Simulation summary

formula, space group, system, theory, result
Ta5Zn, P-62m, -, HSE06 hybrid DFT, lowest optical phonon at the zone centre (negative if imaginary) -56.03 cm⁻¹
Cd3Mg2S3Se2, R3m, +1.5% biaxial strain in the (0001) plane, PET-MAD-S 1.6+D3(BJ) (machine-learned potential), lowest optical phonon at the zone centre (negative if imaginary) 28.83 cm⁻¹
Ag2CdGeSe2Te2, C2, "+1.5% biaxial strain in the (100) plane, other dimensions held", DFT (PBEsol), lowest optical phonon at the zone centre (negative if imaginary) 31.47 cm⁻¹
BaSiN2, I-42d, -, PBEsol+U, lowest optical phonon at the zone centre (negative if imaginary) 83.58 cm⁻¹
In3GaSe3S, R3m, +3% shear strain between [1-100] and [0001], HSE06+D3(BJ), lowest optical phonon at the zone centre (negative if imaginary) 16.30 cm⁻¹
arsenopyrite-type AsFeTe, -, -3% uniaxial strain along [010], r2SCAN meta-GGA, lowest optical phonon at the zone centre (negative if imaginary) 104.2 cm⁻¹
Sr4Mg2BiAsSb2, Pm, -, DFT (PBEsol), lowest optical phonon at the zone centre (negative if imaginary) 49.28 cm⁻¹
CsScS2, P63/mmc, -1.5% uniaxial strain along [1-100], DFT-LDA, lowest optical phonon at the zone centre (negative if imaginary) 54.59 cm⁻¹
NiRuW2, Pmm2, "+2% uniaxial strain along [001], other dimensions held", PET-OMat-S (machine-learned potential), lowest optical phonon at the zone centre (negative if imaginary) 33.84 cm⁻¹
GaN4Sc2Y, Cmmm, -2.4% biaxial strain in the (001) plane, DFT (PBEsol), lowest optical phonon at the zone centre (negative if imaginary) 115.8 cm⁻¹
As6Ga5In3P2, R3m, -, DFT (PBEsol), lowest optical phonon at the zone centre (negative if imaginary) 25.91 cm⁻¹
Sn5ZnS3Se3, R3, -, MACE-MPA-0 (machine-learned potential), lowest optical phonon at the zone centre (negative if imaginary) -45.45 cm⁻¹
MgRhPdZn, F-43m, -, DFT-LDA, lowest optical phonon at the zone centre (negative if imaginary) 167.6 cm⁻¹
PbZrO3, Imma, -, DFT (PBEsol), lowest optical phonon at the zone centre (negative if imaginary) -57.98 cm⁻¹
AlH5Na2, P4/mmm, -, SevenNet-0 (machine-learned potential), lowest optical phonon at the zone centre (negative if imaginary) -291.7 cm⁻¹
Se6Sn2Ti, C2/m, -, rVV10, lowest optical phonon at the zone centre (negative if imaginary) -92.75 cm⁻¹
BrIP2Pb4, P2/m, -, r2SCAN meta-GGA, lowest optical phonon at the zone centre (negative if imaginary) 27.89 cm⁻¹
CaI6K2Mg, Pm, -, r²SCAN+rVV10, lowest optical phonon at the zone centre (negative if imaginary) 27.00 cm⁻¹
MnPt2Ti, I4/mmm, -, HSE12s, lowest optical phonon at the zone centre (negative if imaginary) 92.28 cm⁻¹
PbZr, Cmcm, -, HSE06 hybrid DFT, lowest optical phonon at the zone centre (negative if imaginary) 18.86 cm⁻¹
Al2Cu3Ni, Cmmm, -, DFT (PBEsol), lowest optical phonon at the zone centre (negative if imaginary) 141.6 cm⁻¹
C3NTi4V4, I4mm, -, MACE-MPA-0 (machine-learned potential), lowest optical phonon at the zone centre (negative if imaginary) 170.3 cm⁻¹
AuZn4, I4/mmm, -, HSE06 hybrid DFT, lowest optical phonon at the zone centre (negative if imaginary) 72.16 cm⁻¹
GaPdPtTi, F-43m, -, HSE12s, lowest optical phonon at the zone centre (negative if imaginary) 44.47 cm⁻¹
Au2In2MgNa, P-3m1, -, DFT (PBEsol), lowest optical phonon at the zone centre (negative if imaginary) 41.12 cm⁻¹
AlAsBN, Pmm2, on the lattice of AlBNP, HSE06 hybrid DFT, lowest optical phonon at the zone centre (negative if imaginary) 213.4 cm⁻¹
KAuSe2, P4/mbm, -3% biaxial strain in the (100) plane, HISS, lowest optical phonon at the zone centre (negative if imaginary) 18.66 cm⁻¹
Cu3Sn, P63/mmc, -, BEEF-vdW, lowest optical phonon at the zone centre (negative if imaginary) 82.68 cm⁻¹
chalcopyrite-type Sb2SnZn, -, -3% uniaxial strain along [110], vdW-DF-C09, lowest optical phonon at the zone centre (negative if imaginary) 41.96 cm⁻¹
K2O4Te, I4/mmm, -, DFT (PBEsol), lowest optical phonon at the zone centre (negative if imaginary) 131.0 cm⁻¹; mean electronic relative permittivity 3.591; long-wavelength refractive index (mean over directions) 1.895
Mg5Ni, P4/mmm, -, DFT (PBEsol), lowest optical phonon at the zone centre (negative if imaginary) 92.92 cm⁻¹; resistivity from phonons at 300 K (in the basal plane) 5.458 μΩ cm; resistivity from phonons at 300 K (along c) 6.426 μΩ cm; electron-phonon coupling constant λ 0.231; electrons' mean free path at 300 K 19.10 nm
beta-H3RbSi, -, -, DFT-LDA, lowest optical phonon at the zone centre (negative if imaginary) 51.00 cm⁻¹